First-principles data

Q: What does PBE give for a (010)-oriented Mg2HgZnO4 surface in Amm2 (thickness t = 4.0 Å) (remark: doubtful: the cells may differ in a second way, such as a distortion that only some of them made, so their differences needn't come from the stated change)?
A: The work function is 4.76 eV.

Task: estimate the MACE-MPA-0 (machine-learned potential) result for the (001) surface of YSc2N3 in Cmcm (9.3 Å film).
Answer: surface energy per unit area 1.14 J/m2

Q: What does r²SCAN give for the (11-20) surface of InGaAs2 in P3m1 (8.3 Å film)?
A: The electron affinity χ is 3.79 eV.

Task: estimate the vdW-DF-cx result for a niobium atom occupying a hafnium lattice site (Nb_Hf) (site 2 of 2) in ordered Hf0.8Ti0.2C in C2/m (1 of 12 replaced).
Answer: density of states within about 0.4 eV of the Fermi energy 0.171 states/eV per atom

Q: What does r²SCAN give for a neutral Hg vacancy in LiHg3 in P63/mmc (24-atom cell)?
A: The average outward movement of the atoms coordinating the defect site is -0.096 Å and the max. displacement of host atoms is 0.293 Å.

Task: estimate the LDA result for the (11-20) surface of Ca2Zn2S3Se in P3m1 (10.4 Å film).
Answer: calculated lowest direct bandgap 2.098 eV

Task: estimate the PBEsol result for a sheet of Hf2Zr2S4Te3Se (remark: doubtful: it includes the strain energy of another functional's geometry).
Answer: mixing enthalpy ΔH_mix with respect to HfZrS2Se2 and HfZrS2Te2 in the same 2D structure -1.040 meV/atom

Task: estimate the LDA result for a (001)-oriented MgHf2O5 surface in Cmcm (thickness t = 15.5 Å) (remark: doubtful: it includes the strain energy of another functional's geometry).
Answer: surface energy per unit area 2.06 J/m2

Task: estimate the PBE+D3(BJ) result for a neutral Mo vacancy (next to 6 S) in MoSSe in P-6m2 (under +0.8% of biaxial strain in the (0001) plane, 24-atom cell).
Answer: average outward movement of the atoms coordinating the defect site 0.034 Å and max. displacement of host atoms 0.056 Å

In the lab, Al0.5In0.5N (alloy, wurtzite, P63mc) shows an optical gap of 2.56 eV (film, sputtered on sapphire, degenerate n-type 10^20-10^21 cm-3, Burstein-Moss shifted).
Task: estimate the PBEsol result for InAlN2 in Cm.
Answer: calculated max. energy gap near E_F 1.194 eV and calculated energy separation between the highest filled and lowest empty states 1.194 eV

Q: What does r2SCAN+rVV10 give for an arsenic atom occupying a tellurium lattice site (As_Te) (site 4 of 4) in SnGe4SeTe4 in Cm (1 of 12 replaced)?
A: The a-axis length is 7.125 Å, the b lattice parameter is 4.179 Å, the cell parameter along the c axis is 17.94 Å, the average distance from the impurity site to the 3 nearest atoms is 2.581 Å and the ΔV_atom/V_atom is -2.894 %.

Q: What does r2SCAN+D3(BJ) give for a two-dimensional (2D) nanosheet of BiTeCl in P6_3mc (1 ML) (remark: doubtful)?
A: The E_vac − E_VBM is 7.12 eV.